First-principles data

Formula; Space group; Method; Result
Sc3RuRh2; P4/mmm; DFT (r2SCAN); "⟨V_Bader⟩(Sc) 10.0 Å3; ⟨V_Bader⟩(Ru) 22.7 Å3; ⟨V_Bader⟩(Rh) 22.8 Å3"
intermetallic Ca4Pd3Ag; P4/mmm; DFT (r2SCAN); "⟨V_Bader⟩(Ca) 13.9 Å3; ⟨V_Bader⟩(Pd) 31.0 Å3; ⟨V_Bader⟩(Ag) 30.2 Å3"
CdSeO4; Pmn21; DFT (r2SCAN); "⟨V_Bader⟩(Cd) 14.8 Å3; ⟨V_Bader⟩(Se) 8.1 Å3; ⟨V_Bader⟩(O) 14.6 Å3"
lanthanum bismuth copper oxide (La3BiCu2O8); P4mm; r2SCAN+U; "⟨V_Bader⟩(La) 17.7 Å3; ⟨V_Bader⟩(Bi) 17.4 Å3; ⟨V_Bader⟩(Cu) 12.3 Å3; ⟨V_Bader⟩(O) 13.0 Å3"
hafnium tantalum indium carbide (Hf2TaInC2); P63/mmc; DFT (r2SCAN); "⟨V_Bader⟩(Hf) 13.8 Å3; ⟨V_Bader⟩(Ta) 11.6 Å3; ⟨V_Bader⟩(In) 26.9 Å3; ⟨V_Bader⟩(C) 12.8 Å3"
intermetallic Ba3Ag2In4; C2/m; DFT (r2SCAN); "⟨V_Bader⟩(Ba) 29.1 Å3; ⟨V_Bader⟩(Ag) 31.4 Å3; ⟨V_Bader⟩(In) 34.1 Å3"
PbAl2SiO6; C2/c; DFT (r2SCAN); "⟨V_Bader⟩(Pb) 22.4 Å3; ⟨V_Bader⟩(Al) 3.6 Å3; ⟨V_Bader⟩(Si) 2.7 Å3; ⟨V_Bader⟩(O) 17.4 Å3"
intermetallic NiPd14Pt; Amm2; DFT (r2SCAN); "⟨V_Bader⟩(Ni) 11.1 Å3; ⟨V_Bader⟩(Pd) 14.9 Å3; ⟨V_Bader⟩(Pt) 17.1 Å3"
CuAl5S8 thiospinel; -; DFT (r2SCAN); "⟨V_Bader⟩(Cu) 13.9 Å3; ⟨V_Bader⟩(Al) 4.8 Å3; ⟨V_Bader⟩(S) 26.1 Å3"
HfTi2Ni3PdAs4; Pm; DFT (r2SCAN); "⟨V_Bader⟩(Hf) 13.5 Å3; ⟨V_Bader⟩(Ti) 10.3 Å3; ⟨V_Bader⟩(Ni) 12.7 Å3; ⟨V_Bader⟩(Pd) 17.6 Å3; ⟨V_Bader⟩(As) 20.2 Å3"
Cu4OF6; P42/nmc; r2SCAN+U; "⟨V_Bader⟩(Cu) 9.0 Å3; ⟨V_Bader⟩(O) 12.0 Å3; ⟨V_Bader⟩(F) 11.4 Å3"
intermetallic PrTi2Al20; Fd-3m; DFT (r2SCAN); "⟨V_Bader⟩(Pr) 20.4 Å3; ⟨V_Bader⟩(Ti) 11.4 Å3; ⟨V_Bader⟩(Al) 17.4 Å3"
intermetallic Ni2Ru3Rh6; P-1; DFT (r2SCAN); "⟨V_Bader⟩(Ni) 10.6 Å3; ⟨V_Bader⟩(Ru) 13.4 Å3; ⟨V_Bader⟩(Rh) 13.9 Å3"
HoOF; R-3m; DFT (r2SCAN); "⟨V_Bader⟩(Ho) 12.6 Å3; ⟨V_Bader⟩(O) 13.6 Å3; ⟨V_Bader⟩(F) 12.1 Å3"
intermetallic Sc3Co8Ga; R3m; DFT (r2SCAN); "⟨V_Bader⟩(Sc) 10.5 Å3; ⟨V_Bader⟩(Co) 14.2 Å3; ⟨V_Bader⟩(Ga) 15.7 Å3"
bismuth tin telluride (BiSn2Te4); Fdd2; r2SCAN+rVV10; "⟨V_Bader⟩(Bi) 26.8 Å3; ⟨V_Bader⟩(Sn) 24.5 Å3; ⟨V_Bader⟩(Te) 41.3 Å3"